First-principles data

r²SCAN+rVV10 run on SnTe2Se [Cmcm] finished: resistivity times mean free path along worst axis = 124 ×10⁻¹⁶ Ω m²
r2SCAN meta-GGA run on Co₃CrN₄ [I4̄2m] finished: resistivity times mean free path along worst axis = 40.6 ×10⁻¹⁶ Ω m², spin polarisation of current = 41 %
r2SCAN meta-GGA run on Ag₃Zn₄Al₂ [C2/m] finished: resistivity times mean free path along worst axis = 14.6 ×10⁻¹⁶ Ω m²
r2SCAN meta-GGA run on MgMn4S8 [R-3m] finished: resistivity times mean free path along worst axis = 199 ×10⁻¹⁶ Ω m², spin polarisation of current = 14 %
r2SCAN meta-GGA run on SrZn4Ga3 [P4/mmm] finished: resistivity times mean free path along worst axis = 19.2 ×10⁻¹⁶ Ω m²
r2SCAN meta-GGA run on Ta3Fe8Ga [P3m1] finished: resistivity times mean free path along worst axis = 26.5 ×10⁻¹⁶ Ω m², spin polarisation of current = -6 %
r2SCAN meta-GGA run on La₅Mg₈Sn₈ [C2/m] finished: resistivity times mean free path along worst axis = 126 ×10⁻¹⁶ Ω m²
r2SCAN meta-GGA run on Ir₂Si [Pnma] finished: resistivity times mean free path along worst axis = 24.5 ×10⁻¹⁶ Ω m²
r2SCAN meta-GGA run on Ti₂PtCu [P4/mmm] finished: resistivity times mean free path along worst axis = 8.90 ×10⁻¹⁶ Ω m²
r2SCAN meta-GGA run on La₂Ag₃ZnSn₄ [P4̄m2] finished: resistivity times mean free path along worst axis = 84.7 ×10⁻¹⁶ Ω m²
r2SCAN meta-GGA run on La2Pd3Zn4In [P-4m2] finished: resistivity times mean free path along worst axis = 26.9 ×10⁻¹⁶ Ω m²
r2SCAN meta-GGA run on Fe2Rh6Ir [C2/m] finished: resistivity times mean free path along worst axis = 19.0 ×10⁻¹⁶ Ω m²
r2SCAN meta-GGA run on Ni₅Pt₂Cu₂ [C2/m] finished: resistivity times mean free path along worst axis = 11.7 ×10⁻¹⁶ Ω m², spin polarisation of current = 62 %
r²SCAN+rVV10 run on Y₄ScTe₅ [I4/mmm] finished: resistivity times mean free path along worst axis = 140 ×10⁻¹⁶ Ω m²
r2SCAN meta-GGA run on Sr₂Pt₂In₃ [C2/m] finished: resistivity times mean free path along worst axis = 31.9 ×10⁻¹⁶ Ω m²
r2SCAN meta-GGA run on TaPd₅Zn [P4/mmm] finished: resistivity times mean free path along worst axis = 34.6 ×10⁻¹⁶ Ω m²
r2SCAN meta-GGA run on Y3Sc4Rh4 [Immm] finished: resistivity times mean free path along worst axis = 36.9 ×10⁻¹⁶ Ω m²
r2SCAN meta-GGA run on Y₂Cr₄Co₃C₃ [C2/c] finished: resistivity times mean free path along worst axis = 38.2 ×10⁻¹⁶ Ω m², spin polarisation of current = -40 %
r2SCAN meta-GGA run on Y₃IrGe₃ [C2/m] finished: resistivity times mean free path along worst axis = 46.1 ×10⁻¹⁶ Ω m²
r2SCAN meta-GGA run on ScTaRu₂ [P4/mmm] finished: resistivity times mean free path along worst axis = 21.2 ×10⁻¹⁶ Ω m²
r2SCAN meta-GGA run on ScTiIr₂ [P4/mmm] finished: resistivity times mean free path along worst axis = 16.4 ×10⁻¹⁶ Ω m²
r2SCAN meta-GGA run on Ta₂MnNi₉ [P4/mmm] finished: resistivity times mean free path along worst axis = 119 ×10⁻¹⁶ Ω m²
r2SCAN meta-GGA run on TiWSi [Pnma] finished: resistivity times mean free path along worst axis = 24.6 ×10⁻¹⁶ Ω m²
r2SCAN meta-GGA run on YSc3Ni2 [Pmc21] finished: resistivity times mean free path along worst axis = 36.8 ×10⁻¹⁶ Ω m²